DFT results

Within DFT-HSE06, the complex formed by F replacing O and N replacing O in beta-gallium(III) oxide (space group C2/m) (charge +1, spin 1/2, on the O site with 3 Ga at a mean 1.91 Å and the O site with 3 Ga at a mean 1.87 Å, about C1 symmetry, nucleus: Ga with 1 N at 1.93 Å and 4 O at 1.94 to 2.08 Å, 1.93 Å from the atom with the most spin) is found to have a net spin on the atom (in its Voronoi cell) of -0.004 electrons, a net s spin on the atom (in its PAW sphere) of -0.007 electrons, a net p spin on the atom (in its PAW sphere) of -0.008 electrons and a net d spin on the atom (in its PAW sphere) of 0.005 electrons.
An O atom (bonded to 1 In and 2 Ga; 2.92 Å from the defect) at interstitial H (charge -1; as H on metal; nearest metals In at 1.8 Å, In at 2.3 Å, Ga at 3.2 Å, Zn at 3.5 Å and Ga at 3.5 Å) in low-density a-InGaZnO₄ model with ρ = 5.53 g·cm⁻³ was studied in HSE06 on r2SCAN geometries (remark: such values missed their lab check; a learned potential made the glass; usually not the lowest form at this charge), where its quadrupole coupling C_Q of ¹⁷O equals 5.93 MHz.
Within ωB97M-V//ωB97X-D3(BJ), the gas-phase dissociation SnCl2Br⁺ → SnCl2⁺ + Br (remark: not checked against measurements) is found to have a dissociation energy at 0 K of 2.68 eV.
triclinic Bi₂Rh (r2SCAN-relaxed structure, a < b < c) was studied in PBEsol + Boltzmann transport with a constant mean free path (remark: not checked against measurements; without dispersion, so weakly bound layers or chains may lie too far apart), where its transverse orbital magnetoresistance Δρ/ρ (averaged over three axes, with field times mean free path at 100 T nm) equals 5.4 %, its transverse orbital magnetoresistance Δρ/ρ (averaged over three axes, with field times mean free path at 1000 T nm) equals 130 %, its longitudinal orbital magnetoresistance Δρ/ρ (averaged over three axes, with field times mean free path at 100 T nm) equals 2.6 % and its longitudinal orbital magnetoresistance Δρ/ρ (averaged over three axes, with field times mean free path at 1000 T nm) equals 40 %.
Within PBEsol ΔSCF on r2SCAN+rVV10 geometries, a C atom (bonded to H, O and 2 C) of intact adsorbed iPrOH on amorphous Al₂O₃ with 7.2 F atoms/nm² (adsorption density 0.90 nm⁻²) (remark: not checked against measurements; one small patch, and a learned potential made the glass; the surface is metastable, as it has a lower form) is found to have a core-level C 1s binding-energy shift (relative to C bonded to H, O and 2 C in gaseous iPrOH) of 1.11 eV.
an isolated Ir adatom on Cu(100) under 3% biaxial compressive strain was studied in DFT-PBEsol (remark: not checked against measurements), where its hopping diffusion barrier in the easiest direction equals 1.069 eV and its barrier for exchange with a surface atom equals 0.851 eV.
the gas-phase reaction NbI4 → NbI3 + I was studied in a collision-limit estimate on r2SCAN-D4//PBE0-D3(BJ) (remark: not checked against measurements), where its log10 of an upper bound on the high-pressure rate constant in s⁻¹ (200 °C) equals -13.2, its log10 of an upper bound on the high-pressure rate constant in s⁻¹ (300 °C) equals -7.8 and its log10 of an upper bound on the high-pressure rate constant in s⁻¹ (400 °C) equals -4.0.
the fourth intermediate in the aqueous cleavage of the Si-N bond of Si(NH2)F2-N(SiH3)2 (a cluster model of silicon nitride) by OH⁻ (3 further explicit waters, etchant at 1 mol/L, associative path; at this point: adduct) was studied in B3LYP-D4/C-PCM, where its Si-N distance (bond to the leaving group) equals 2.048 Å.
Re₂Al intermetallic (space group I4/mmm) (Re-rich by 0.2 at.%) was studied in r2SCAN + transition-state theory with r2SCAN vibrations (remark: this method missed its lab check on diffusion in compounds; a lower path may exist), where its Arrhenius activation energy at 300 °C of the net-transport (not tracer) diffusivity of Al (in the basal plane) equals 5.20 eV, its log10 of the net-transport (not tracer) diffusivity of Al in cm²/s at 100 °C (in the basal plane) equals -72.9, its log10 of the net-transport (not tracer) diffusivity of Al in cm²/s at 300 °C (in the basal plane) equals -48.4, its log10 of the net-transport (not tracer) diffusivity of Al in cm²/s at 400 °C (in the basal plane) equals -41.6, its prefactor of the net-transport (not tracer) diffusivity of Al (in the basal plane) equals 0.002 cm²/s and its activation volume of the net-transport (not tracer) diffusivity of Al (in the basal plane) equals 1.23 atomic volumes.
An O atom (neighbours Ga at 1.82 Å (which has 4 O), In at 2.13 Å (5 O), In at 2.34 Å (6 O); 3.25 Å from the defect) at an O vacancy holding two H (charge 0; as two H on metals; the missing O was bonded to 2 In and 1 Ga; nearest metals Ga at 1.9 Å, In at 2.1 Å, In at 2.2 Å, Ga at 3.6 Å and In at 3.7 Å) in amorphous In-Ga oxide (In:Ga = 1:1) was studied in HSE06 ΔSCF on r2SCAN geometries (remark: not checked against measurements; a learned potential made the glass), where its core-level O 1s binding-energy shift (relative to its element's mean in the defect-free film) equals -0.35 eV.
Tungsten impurity atoms dissolved in titanium mononitride (space group Fm3̄m) (element-rich limits at μ_i = μ_i(pure element) or where a vacancy formation energy reaches zero, other compounds neglected) was studied in RPBE on r2SCAN geometries (remark: not checked against measurements), where its equilibrium activation energy of diffusion as an interstitial, from its most stable site (Ti-rich) equals 9.69 eV and its equilibrium activation energy of diffusion as an interstitial, from its most stable site (N-rich) equals 11.46 eV.
Within HSE06 ΔSCF on r2SCAN+rVV10 geometries, a surface Si atom (bonded to 4 O, and to O of the adsorbate; 1.1 Å below the adsorbate-free surface's top heavy atom; one of 2 alike) beside intact adsorbed Hf(OMe)4 on dried amorphous SiO2, with strained, exposed Si and 1.4 free OH per nm² (coverage 0.69 per nm²) (remark: its lab check passed, but had no case like this; one small patch, and a learned potential made the glass; the surface is metastable, as it has a lower form; at best metastable, as a reacted form is lower) is found to have a core-level Si 2p3/2 binding energy (from the vacuum level of the adsorbate-free surface, calibrated to one measured line) of 109.25 eV and a core-level Si 2p3/2 binding-energy shift (relative to the substrate's own line) of 0.40 eV.